Si₃Ge₂Sn (#156), +2% uniaxial strain along [1-100] | GFN1-xTB (tight binding) | strain-induced change in total energy: 2.720 meV/atom | σ (uniaxial, tension positive): 1.790 GPa
LiSi₂N₃ (#36), +1.12% shear strain between [100] and [001] | LDA | strain-induced change in total energy: 0.394 meV/atom | τ: 1.185 GPa
Ga₃Al₂Sb₃Bi₂ (#160), -2% biaxial strain in the (0001) plane | PET-OMat-S (machine-learned potential) | strain-induced change in total energy: 7.581 meV/atom | mean in-plane normal stress in the tension-positive convention: -2.013 GPa
SiGe (#164), +2.4% biaxial strain in the (11-20) plane, other dimensions held | GFN1-xTB (tight binding) | strain-induced change in total energy: 14.06 meV/atom | mean in-plane normal stress in the tension-positive convention: 3.789 GPa
InGaSe₂ (#23), -2% biaxial strain in the (001) plane | GGA-PBE | strain-induced change in total energy: 4.235 meV/atom | mean in-plane normal stress in the tension-positive convention: -1.251 GPa
cubic InAs (#216), -0.75% uniaxial strain along [111] | GFN1-xTB (tight binding) | strain-induced change in total energy: 0.234 meV/atom | σ (uniaxial, tension positive): -0.363 GPa
Cd₃F₂Br₂Cl₂ (#69), +1% uniaxial strain along [010] | PET-OMAD-S+D3(BJ) (machine-learned potential) | strain-induced change in total energy: 0.382 meV/atom | σ (uniaxial, tension positive): 0.444 GPa
Cd₄ZnSe₄Te (#160), -1% uniaxial strain along [0001] | GGA-PBE | strain-induced change in total energy: 0.631 meV/atom | σ (uniaxial, tension positive): -0.597 GPa
In₂AlP₂Sb (#44), -3% biaxial strain in the (001) plane | MACE-MPA-0 (machine-learned potential) | strain-induced change in total energy: 12.13 meV/atom | mean in-plane normal stress in the tension-positive convention: -2.453 GPa
BaSrZr₂O₆ (#25), -0.75% biaxial strain in the (001) plane | GGA-PBE | strain-induced change in total energy: 1.584 meV/atom | mean in-plane normal stress in the tension-positive convention: -2.288 GPa
MgZn3O4 (Cm), +1% uniaxial strain along [001] | PW91 | strain-induced change in total energy: 0.310 meV/atom | σ (uniaxial, tension positive): 0.981 GPa
ZrSn₃Se₈ (#164), +1.5% uniaxial strain along [1-100] | SevenNet-l3i5+D3(BJ) (machine-learned potential) | strain-induced change in total energy: 1.154 meV/atom | σ (uniaxial, tension positive): 0.954 GPa
InAlO₃ (#146), +0.75% biaxial strain in the (0001) plane | GGA-PBEsol | strain-induced change in total energy: 1.498 meV/atom | mean in-plane normal stress in the tension-positive convention: 3.250 GPa
GaAlNAs (P3m1), -2.4% biaxial strain in the (0001) plane | PET-MAD-S 1.6 (machine-learned potential) | strain-induced change in total energy: 11.02 meV/atom | mean in-plane normal stress in the tension-positive convention: -4.612 GPa
ScGa₂AlO₆ (#146), -1.5% biaxial strain in the (0001) plane | MACE-MPA-0 (machine-learned potential) | strain-induced change in total energy: 6.038 meV/atom | mean in-plane normal stress in the tension-positive convention: -6.555 GPa
HfZrS₄, two-dimensional structure, -2% biaxial strain in its plane | PET-MAD-S 1.6 (machine-learned potential) | strain-induced change in total energy: 8.917 meV/atom | avg. in-plane σ_2D (tension > 0): -1.896 N/m
ε-Ag₃Sn (#59), -1.5% biaxial strain in the (001) plane | PET-OMAD-S (machine-learned potential) | strain-induced change in total energy: 2.986 meV/atom | mean in-plane normal stress in the tension-positive convention: -1.719 GPa
CdHgS2 (P3m1), -0.75% biaxial strain in the (0001) plane | Stillinger-Weber (force field) | strain-induced change in total energy: 1.122 meV/atom | mean in-plane normal stress in the tension-positive convention: -0.967 GPa
D019 Fe₃Sn (#194), +0.5% biaxial strain in the (0001) plane | PET-OMat-S (machine-learned potential) | strain-induced change in total energy: 0.560 meV/atom | mean in-plane normal stress in the tension-positive convention: 1.262 GPa
β-BiI (C2/m), +0.5% biaxial strain in the (100) plane | optB88-vdW | strain-induced change in total energy: 0.223 meV/atom | mean in-plane normal stress in the tension-positive convention: 0.162 GPa
Se (#152), +2.4% biaxial strain in the (0001) plane, other dimensions held | PBE+D3(BJ) | strain-induced change in total energy: 2.246 meV/atom | mean in-plane normal stress in the tension-positive convention: 0.948 GPa
WS₂, two-dimensional structure, +0.75% biaxial strain in its plane | revPBE | strain-induced change in total energy: 1.787 meV/atom | avg. in-plane σ_2D (tension > 0): 1.259 N/m
wurtzite AlN (P63mc), +1% biaxial strain in the (0001) plane | PET-MAD-S 1.6 (machine-learned potential) | strain-induced change in total energy: 2.803 meV/atom | mean in-plane normal stress in the tension-positive convention: 4.234 GPa
Hf₃S₄Se₂ (#164), +2.25% shear strain between [0001] and [1-100] | SevenNet-l3i5+D3(BJ) (machine-learned potential) | strain-induced change in total energy: 0.558 meV/atom | τ: 0.356 GPa